Task: estimate the PBEsol+DMFT result for WTi3N4 (Pmm2, #25).
Answer: calculated band gap E_g 0.00 eV

Q: What does TASK give for LiAgGa2S4 (I-42m, #121) (+2.4% biaxial strain in the (001) plane)?
A: The calculated band gap E_g is 2.46 eV.

Task: estimate the WC result for layered LiMoO2 (R-3m) (at 2 GPa).
Answer: calculated band gap E_g 0.00 eV

Task: estimate the hybrid DFT (HSE06) result for Cu2ZnSnS2Te2 (Fmm2, #42) (at 4 GPa).
Answer: calculated band gap E_g 0.56 eV

Task: estimate the HSE12s result for Cu2NbAs2 (P-3m1, #164).
Answer: calculated band gap E_g 0.00 eV

Q: What does HSE12+SOC give for Ta5Nb (P4/mmm)?
A: The calculated band gap E_g is 0.00 eV.

Task: estimate the DFT (r2SCAN) result for RbHS (P21/m, #11).
Answer: calculated band gap E_g 3.67 eV

Task: estimate the PBEsol+SOC result for BaSrZnSi (R3m, #160) (on the lattice of BaSrZnAl).
Answer: calculated band gap E_g 0.00 eV

Task: estimate the hybrid DFT (HSE06) result for Pd3MgCu2 (P-3m1, #164).
Answer: calculated band gap E_g 0.00 eV

Task: estimate the hybrid DFT (HSE06) result for Rb2TeO4 (I-42m).
Answer: calculated band gap E_g 4.85 eV

Q: What does hybrid DFT (HSE06) give for La3LuO6 (P3m1, #156)?
A: The calculated band gap E_g is 5.42 eV.

Task: estimate the DFT-PBEsol result for Au3Cu (Pm-3m, #221) (+3.6% shear strain between [110] and [001]).
Answer: calculated band gap E_g 0.00 eV
As measured, unstrained Au3Cu (ordered L1_2, Pm-3m) has a band gap of 0 eV (metallic, no gap).

Task: estimate the DFT-PBEsol result for K2Li2SnTe4 (Fmm2, #42).
Answer: calculated band gap E_g 0.93 eV

Q: What does DFT (r2SCAN) give for NiCu2Ag (P2/m, #10)?
A: The calculated band gap E_g is 0.00 eV.

Q: What does HSE06+D3(BJ) give for ZrTiSnS6 (P3m1)?
A: The calculated band gap E_g is 1.09 eV.

Task: estimate the HSE12s result for In5AlN3P3 (P3m1, #156) (+3.6% shear strain between [0001] and [1-100]).
Answer: calculated band gap E_g 0.00 eV

Task: estimate the PBE0 result for ordered Ge0.5Si0.5C (P-4m2, #115) (+2.4% biaxial strain in the (001) plane).
Answer: calculated band gap E_g 3.37 eV

Task: estimate the r2SCAN+D3(BJ) result for Ga4Al3NSb6 (R3m, #160).
Answer: calculated band gap E_g 0.00 eV

Q: What does DFT-PBEsol give for Sr2Cu2Ag (Immm, #71)?
A: The calculated band gap E_g is 0.00 eV.

Q: What does DFT (r2SCAN) give for CsRbPbZn2S4 (Cm, #8)?
A: The calculated band gap E_g is 1.90 eV.

Q: What does N12-SX give for Cd2Hg2SSe3 (P3m1, #156)?
A: The calculated band gap E_g is 0.56 eV.

Task: estimate the hybrid DFT (HSE06) result for TiRuRhMg (F-43m, #216) (on the lattice of TiRuRhIn).
Answer: calculated band gap E_g 0.00 eV

Q: What does r2SCAN+D3(BJ)+SOC give for CaGa3Al (I4mm, #107) (at 2 GPa)?
A: The calculated band gap E_g is 0.00 eV.

Q: What does MS-PBEl give for Al2B4As3P3 (Cm, #8)?
A: The calculated band gap E_g is 0.28 eV.

Q: What does DFT-PBEsol give for Rb3WO3F3 (R3, #146) (on the lattice of K3WO3F3)?
A: The calculated band gap E_g is 4.74 eV.

Task: estimate the DFT (r2SCAN) result for Ga3BP4 (Amm2).
Answer: calculated band gap E_g 1.11 eV

Q: What does r2SCAN+rVV10 give for ordered Sn0.75Ge0.25Se (Pm, #6) (-1.5% uniaxial strain along [010])?
A: The calculated band gap E_g is 0.68 eV.

Q: What does hybrid DFT (HSE06) give for SnS2 (I-42d, #122)?
A: The calculated band gap E_g is 2.97 eV.
As measured, SnS2 (berndtite, P-3m1) has a band gap of 2.1 eV.

Task: estimate the hybrid DFT (HSE06) result for β-Ge3N4 (P63/m) (at 15 GPa).
Answer: calculated band gap E_g 4.56 eV

Q: What does DFT (r2SCAN) give for Nb7W (I4/mmm, #139)?
A: The calculated band gap E_g is 0.00 eV.

Task: estimate the hybrid DFT (HSE06) result for Sc2O2Se (P-3m1, #164) (-1% uniaxial strain along [0001]).
Answer: calculated band gap E_g 2.23 eV

Task: estimate the HSE12 result for W2IrRh (Pmm2, #25).
Answer: calculated band gap E_g 0.00 eV